Computed values

We ran r2SCAN+rVV10 on GdTe3 in Cmcm, #63 and found that its mean net atomic charge of Gd from Bader analysis is 1.70 e and its mean net atomic charge of Te from Bader analysis is -0.57 e.
When SrAuZn2Si in Imm2 is calculated with r2SCAN, the mean net atomic charge of Sr from Bader analysis is 1.39 e, the mean net atomic charge of Au from Bader analysis is -1.04 e, the mean net atomic charge of Zn from Bader analysis is -0.03 e and the mean net atomic charge of Si from Bader analysis is -0.30 e.
When Ca3Ag5 in P-62m is calculated with r2SCAN, the mean net atomic charge of Ca from Bader analysis is 1.38 e and the mean net atomic charge of Ag from Bader analysis is -0.83 e.
When Au5In4Ga in P1, #1 is calculated with r2SCAN, the mean net atomic charge of Au from Bader analysis is -0.70 e, the mean net atomic charge of In from Bader analysis is 0.73 e and the mean net atomic charge of Ga from Bader analysis is 0.59 e.
When BaCa3Ga2 in Cmmm, #65 is calculated with r2SCAN, the mean net atomic charge of Ba from Bader analysis is 0.83 e, the mean net atomic charge of Ca from Bader analysis is 1.18 e and the mean net atomic charge of Ga from Bader analysis is -2.18 e.
When Ca6Bi2NS in Fm-3m, #225 is calculated with r2SCAN+rVV10, the mean net atomic charge of Ca from Bader analysis is 1.35 e, the mean net atomic charge of Bi from Bader analysis is -2.20 e, the mean net atomic charge of N from Bader analysis is -2.07 e and the mean net atomic charge of S from Bader analysis is -1.62 e.
We ran r2SCAN on Ta5Ru in P4/mmm and found that its mean net atomic charge of Ta from Bader analysis is 0.25 e and its mean net atomic charge of Ru from Bader analysis is -1.26 e.
When Ti3Ag2 in I4/mmm, #139 is calculated with r2SCAN, the mean net atomic charge of Ti from Bader analysis is 0.54 e and the mean net atomic charge of Ag from Bader analysis is -0.81 e.
We ran r2SCAN+U+rVV10 on NaCrGe2Cl8 in P-1, #2 and found that its mean net atomic charge of Na from Bader analysis is 0.89 e, its mean net atomic charge of Cr from Bader analysis is 1.66 e, its mean net atomic charge of Ge from Bader analysis is 1.19 e and its mean net atomic charge of Cl from Bader analysis is -0.62 e.
When HfNi2Sn2 in P4/nmm, #129 is calculated with r2SCAN, the mean net atomic charge of Hf from Bader analysis is 1.59 e, the mean net atomic charge of Ni from Bader analysis is -0.70 e and the mean net atomic charge of Sn from Bader analysis is -0.10 e.
We ran r2SCAN on Ba2NiC2 in P-3m1, #164 and found that its mean net atomic charge of Ba from Bader analysis is 1.06 e, its mean net atomic charge of Ni from Bader analysis is -0.30 e and its mean net atomic charge of C from Bader analysis is -0.91 e.
When RbK2CdCl5 in Immm, #71 is calculated with r2SCAN+rVV10, the mean net atomic charge of Rb from Bader analysis is 0.89 e, the mean net atomic charge of K from Bader analysis is 0.86 e, the mean net atomic charge of Cd from Bader analysis is 1.21 e and the mean net atomic charge of Cl from Bader analysis is -0.77 e.
We ran r2SCAN on La6TiGe2S14 in P3, #143 and found that its mean net atomic charge of La from Bader analysis is 1.94 e, its mean net atomic charge of Ti from Bader analysis is 1.49 e, its mean net atomic charge of Ge from Bader analysis is 1.44 e and its mean net atomic charge of S from Bader analysis is -1.14 e.
We ran r2SCAN on MnCo4 in I4/m, #87 and found that its mean net atomic charge of Mn from Bader analysis is 0.49 e and its mean net atomic charge of Co from Bader analysis is -0.12 e.
We ran r2SCAN+rVV10 on C12H12CoN10O2 in P21/c and found that its mean net atomic charge of Co from Bader analysis is 1.39 e, its mean net atomic charge of C from Bader analysis is 0.34 e, its mean net atomic charge of O from Bader analysis is -1.27 e, its mean net atomic charge of N from Bader analysis is -0.63 e and its mean net atomic charge of H from Bader analysis is 0.28 e.
When La12AgAl3 in P4/mmm, #123 is calculated with r2SCAN, the mean net atomic charge of La from Bader analysis is 0.52 e, the mean net atomic charge of Ag from Bader analysis is -1.51 e and the mean net atomic charge of Al from Bader analysis is -1.58 e.
When K2NiNp3O12 in P-1, #2 is calculated with r2SCAN+U, the mean net atomic charge of K from Bader analysis is 0.92 e, the mean net atomic charge of Ni from Bader analysis is 1.44 e, the mean net atomic charge of Np from Bader analysis is 2.93 e and the mean net atomic charge of O from Bader analysis is -1.01 e.
When IrAsP in P21/c is calculated with r2SCAN, the mean net atomic charge of Ir from Bader analysis is -0.18 e, the mean net atomic charge of As from Bader analysis is 0.19 e and the mean net atomic charge of P from Bader analysis is -0.01 e.
When SrGdFe4C4 in P4/mmm, #123 is calculated with r2SCAN, the mean net atomic charge of Sr from Bader analysis is 1.37 e, the mean net atomic charge of Gd from Bader analysis is 1.58 e, the mean net atomic charge of Fe from Bader analysis is 0.56 e and the mean net atomic charge of C from Bader analysis is -1.30 e.
We ran r2SCAN on La2TaRh3Ge4 in P-4m2, #115 and found that its mean net atomic charge of La from Bader analysis is 1.57 e, its mean net atomic charge of Ta from Bader analysis is 1.03 e, its mean net atomic charge of Rh from Bader analysis is -0.96 e and its mean net atomic charge of Ge from Bader analysis is -0.33 e.
When Ba2Pt4AgGa3 in P-4m2, #115 is calculated with r2SCAN, the mean net atomic charge of Ba from Bader analysis is 1.32 e, the mean net atomic charge of Pt from Bader analysis is -1.03 e, the mean net atomic charge of Ag from Bader analysis is -0.04 e and the mean net atomic charge of Ga from Bader analysis is 0.50 e.
We ran r2SCAN on Mg8Au2In3 in Cmmm and found that its mean net atomic charge of Mg from Bader analysis is 1.46 e, its mean net atomic charge of Au from Bader analysis is -3.40 e and its mean net atomic charge of In from Bader analysis is -1.62 e.
When Y3Au8Al3 in C2/m, #12 is calculated with r2SCAN, the mean net atomic charge of Y from Bader analysis is 1.84 e, the mean net atomic charge of Au from Bader analysis is -1.39 e and the mean net atomic charge of Al from Bader analysis is 1.85 e.
When Sc2Zr4Ga3N3 in C2/c, #15 is calculated with r2SCAN, the mean net atomic charge of Sc from Bader analysis is 1.58 e, the mean net atomic charge of Zr from Bader analysis is 1.58 e, the mean net atomic charge of Ga from Bader analysis is -1.18 e and the mean net atomic charge of N from Bader analysis is -1.98 e.